formula & space group & case & theory & remark & result \\
\hline
diamond cubic Si & Fd-3m & interstitial Co, charge +1, spin 1, about Td symmetry, nucleus: Co with 10 Si at 2.42 to 2.74 Å, part of the defect and with the most spin & hybrid DFT (HSE06) & - & net unpaired spin inside the atomic Voronoi polyhedron 1.807 electrons; local s-channel spin population (PAW-sphere projection) 0.009 electrons; p-projected spin magnetization within the atom's PAW sphere 0.009 electrons; d-orbital spin population in the atom's PAW sphere 1.795 electrons \\
polar orthorhombic (Pca21) ZrO2 with In on 6.25% of the cation sites and Ta on 6.25% of the cation sites & - & σ = 0, Zr28In2Ta2O64 SQS (one configuration), homogeneous P reversal through Pbcm, O anions traversing the metal planes & HSE06 on r2SCAN+rVV10 geometries & not checked against measurements & activation barrier for ferroelectric switching 159.8 meV per formula unit \\
(Al, Ta) co-doped rutile TiO2 with 1 Al and 1 Ta on Ti sites in 8 formula units & - & (110) film at a biaxial strain of +2%, lowest-energy atomic arrangement found, space group P1, ideal rutile basis with a ≤ b & DFT-LDA & not checked against measurements; for one orientation of the dopants; undoped rutile TiO2 comes out much too soft; includes local shifts around the defects & mean polar displacement Δ_Ti along a 0.027 Å; average polar displacement of Ti along b 0.046 Å; avg. Ti polar shift ∥ c 0.050 Å \\
the reaction SiI* → I* + Si* on Mo(110) precovered with 16.9 Si per nm² & - & 1.12 nm² cell & r2SCAN+rVV10//rev-vdW-DF2 & not checked against measurements; the surface itself rearranges & reaction energy with each species adsorbed separately 0.12 eV \\
Lu-doped wurtzite Ga0.75Sc0.25N with Lu on 12.5% of cation sites & - & zero pressure, one Ga30Sc12Lu6N48 SQS & hybrid DFT (HSE06) & not checked against measurements & clamped static relative permittivity perpendicular to the c axis 10.36; static k value along c at fixed strain 13.87 \\
HCN adsorbed on Si-terminated ZrSi2(021) (axes c < a < b) & - & - & rev-vdW-DF2 & this method missed its lab check on binding energies & Gibbs adsorption energy within the harmonic approximation at 200 °C and 10 Pa -0.54 eV; Gibbs adsorption energy within the harmonic approximation at 300 °C and 10 Pa -0.28 eV; Gibbs adsorption energy within the harmonic approximation at 400 °C and 10 Pa -0.02 eV \\
Ti2N (dititanium nitride) & P42/mnm, #136 & vacancy-mediated Al diffusion, substitutional on the Ti site, paired with V_Ti & HSE06 on r2SCAN geometries & not checked against measurements; a hybrid on so coarse a k-mesh is unreliable in a metal; activation energies built on it missed their lab check & activation energy for migration in three dimensions 2.51 eV \\
dissociation of aqueous [MoO2F(OH)(H2O)2] into H⁺ and [MoO3F(H2O)2]⁻ & - & - & PBE0-D3(BJ)/SMD//B3LYP-D4 with 12 explicit outer waters & the same calculation in ωB97M-V/SMD missed its lab check; the method's mean absolute error on like measurements is 2.2 log units & ionisation constant pKa at 25 °C 2.6 \\
the gas-phase ion-pair formation e⁻ + Nb(SH)3 → Nb(SH)2⁺ + SH⁻ + e⁻ & - & - & r2SCAN-D4//ωB97X-D3(BJ) & not checked against measurements; the neutral has a lower form & reaction threshold energy from thermochemistry at 0 K 8.60 eV \\
monoclinic HfO2 & P21/c & Au on Hf's site, charge 0, spin 1/2, about C1 symmetry, nucleus: O with 3 Hf at 2.07 to 2.15 Å, 2.7 Å from the atom with the most spin & DD-PBE0 on HSE06 geometries & this charge is never the stable one & isotropic part of the ¹⁷O hyperfine tensor -2.82 MHz; uniaxial hyperfine constant b of the oxygen-17 nucleus (A∥ = a + 2b) -3.85 MHz; ¹⁷O quadrupolar coupling constant CQ 1.12 MHz; net unpaired spin inside the atomic Voronoi polyhedron 0.020 electrons \\
a-In–Ga–Zn–O with cation ratio In:Ga:Zn = 1:1:4 & - & O atom (bonded to 4 Zn at 1.90 to 2.01 Å), pristine, quenched model 3 & r2SCAN with semicore states & such values missed their lab check; a learned potential made the glass & ¹⁷O NMR quadrupolar coupling parameter C_Q -1.39 MHz \\
intermediate in the aqueous cleavage of the Si-O bond of Si(OSiH3)2(CH3)-OSiH3 (a cluster model of a low-k organosilicate) by NH2OH (by its O) & - & 3 further explicit waters, etchant at 1 mol/L, associative path; at this point: adduct & B3LYP-D4/C-PCM & - & Si(central)–O(leaving) bond length 1.689 Å \\
Ru(0001), with a quarter layer of O in hcp hollows (2×2) & - & C atom (bonded to 3 H and S) of intact adsorbed MeSO3H, coverage 0.99 per nm² & r2SCAN ΔSCF on r2SCAN+rVV10 geometries & not checked against measurements; at best metastable, as a reacted form is lower & core-level C 1s binding-energy shift (relative to C bonded to 3 H and S in gaseous MeSO3H, after adding the adsorbate-free surface's work function) -1.53 eV; initial-state part of the C 1s shift (relative to C bonded to 3 H and S in gaseous MeSO3H, after adding the adsorbate-free surface's work function) 0.36 eV; final-state (screening) part of the C 1s shift (relative to C bonded to 3 H and S in gaseous MeSO3H, after adding the adsorbate-free surface's work function) -1.89 eV \\
otherwise H-terminated 4H-SiC(000-1) with bilayer steps & - & reaction SiH2(g) + CH3* → CH2(SiH3)* (insertion in a surface bond) at a surface Si atom at a step's edge, H bonded to a neighbouring Si, A = 2.62 nm² per cell & transition-state theory on RPBE//r2SCAN+rVV10 & not checked against measurements; a structure isn't fully relaxed & base-10 logarithm of the per-site rate (s⁻¹, per free site) of barrier crossing from the gas at 1 Torr and 1100 °C -0.5; base-10 logarithm of the per-site rate (s⁻¹, per free site) of barrier crossing from the gas at 1 Torr and 1350 °C 0.0; base-10 logarithm of the per-site rate (s⁻¹, per free site) of barrier crossing from the gas at 1 Torr and 1600 °C 0.5 \\
Ga-Zn-O in the amorphous phase (Ga:Zn at. ratio 1:2) & - & Zn atom (bonded to 4 O; 2.83 Å from the defect) at interstitial H (charge +1; as a hydroxyl; nearest metals Ga at 2.4 Å, Zn at 2.5 Å, Zn at 2.5 Å, Zn at 2.6 Å and Zn at 2.8 Å) & HSE06 on r2SCAN geometries & such values missed their lab check; a learned potential made the glass; includes a lasting rearrangement of the glass & zinc-67 quadrupolar coupling C_Q 18.0 MHz \\
glassy HfF4 & - & reaction Hf(CO)2* + 4 F* → Hf vacancy + HfF4(CO)2(g) at a top Hf atom (originally bonded to 6 F), 1.39 nm² slab cell & rev-vdW-DF2//r2SCAN+rVV10 & not checked against measurements; a state may be metastable; one site of one small amorphous model & energy change on desorption of the etch product 2.14 eV \\
melt-quenched amorphous InGaZnO4 (quench rate 3 K/ps) & - & In atom (neighbours O at 2.09, 2.13, 2.15, 2.24, 2.25 and 2.26 Å; nearest metal Ga at 2.89 Å; 2.22 Å from the defect) at an O vacancy (charge +2; the missing O was bonded to 3 In; nearest metals In at 2.2 Å, In at 2.3 Å, In at 2.4 Å, Zn at 2.8 Å and Ga at 3.4 Å) & LAK on r2SCAN geometries & such values missed their lab check, which had only other elements; a learned potential made the glass; includes a lasting rearrangement of the glass; the sign means little, as η is near 1 & ¹¹⁵In NQCC (C_Q) -193 MHz; quadrupolar asymmetry parameter ηQ 0.92 \\
bare W(110) slab & - & reaction [C2H3O2]* + Mo(NMe2)4 → NMe2* + [C2H3O2]Mo(NMe2)3* (Mo(NMe2)4 = tetrakis(dimethylamido)molybdenum) at a full inhibitor layer of acetic acid (bound by AcOH → C2H3O2* + ½ H2; 7.4 per nm²), in-plane cell area 1.48 nm² & rev-vdW-DF2//r2SCAN+rVV10 & not checked against measurements; from a constrained structure, not a true saddle & saddle-point energy relative to the isolated reactants 8.04 eV; ΔE‡ (from the adsorbed state) 8.51 eV \\
α-quartz silica & - & substitutional Hg impurity at the Si site, total magnetization (μB): 0 for q = 0, 1 for q = -1, metastable minimum for q = 0 & HISS & a lower electronic state was found; one vibration describes it poorly; such barriers missed their lab check, and real ones can be far lower & classical hole-capture energy barrier from the crossing of the configuration-coordinate curves, initial charge -1 1.25 eV; activation barrier for capture of a hole at charge -1, Marcus model 0.37 eV \\
gaseous HOF & - & name: hypofluorous acid & ωB97M-V//ωB97X-D3(BJ) & - & oxygen 2p content of the orbital vacated by vertical electron removal 73 %; fluorine 2p content of the orbital vacated by vertical electron removal 26 %; r_rms (ionized orbital, vertical ionization) 1.0 Å \\
the gas-phase dissociative ionization e⁻ + IrOBr → IrBr + O⁺ + 2 e⁻ & - & - & ωB97M-V//ωB97X-D3(BJ) & not checked against measurements & reaction threshold energy from thermochemistry at 0 K 18.59 eV \\
WC & P-6m2 & Ru migration by the vacancy mechanism, on C's site, paired with a vacancy of C & RPBE on r2SCAN geometries & not checked against measurements; an upper bound; activation energies built on it missed their lab check & barrier to migration parallel to the (001) plane 3.48 eV; upper limit on the migration energy for diffusion in all three dimensions 4.76 eV; highest saddle-point energy for solute jumps, relative to the most stable solute–vacancy pair 1.76 eV \\
amorphous In-Ga-Zn oxide (In:Ga:Zn = 2:2:1) & - & H atom (of a hydroxyl; nearest O at 0.989 and 1.82 Å; its O has Zn at 2.01 Å (which has 4 O), In at 2.25 Å (5 O), In at 2.27 Å (6 O)) at interstitial H (charge -1; as a hydroxyl; nearest metals Zn at 2.6 Å, In at 2.7 Å, In at 2.8 Å, In at 3.0 Å and Ga at 3.2 Å) & HSE06 on r2SCAN geometries & such values missed their lab check, which had only other elements; a learned potential made the glass; metals trap two of the electrons, and in HSE06 such forms are almost never as stable as charge +1; includes a lasting rearrangement of the glass & ²H quadrupole coupling constant C_Q 0.226 MHz; quadrupolar asymmetry parameter ηQ 0.02 \\
Cu (copper) & Fm-3m, #225 & I_i migration, at rest I takes a site of Cu and pushes that atom out, under 1 bar of I2, as if the solution stayed dilute and no compound formed & r2SCAN + harmonic transition-state theory & not checked against measurements; the small cell strains the interstitial, raising its energy; the small cell strains the saddle, raising its energy & log₁₀ of the permeability Φ (atoms m⁻¹ s⁻¹) at 100 °C -80.5; log₁₀ of the permeability Φ (atoms m⁻¹ s⁻¹) at 400 °C -36.6; log₁₀ of the permeability Φ (atoms m⁻¹ s⁻¹) at 800 °C -16.2 \\